Calculated properties

* Ge1 O4 Si1 [Cmmm, No. 65]: DFT-PBEsol density 5.286 g/cm³, mean distance to the nearest neighbour 1.809 Å, lattice constant a 6.062 Å, lattice constant b 6.129 Å, lattice constant c 2.785 Å, mean distance from the Ge site to its 6 nearest neighbours 1.881 Å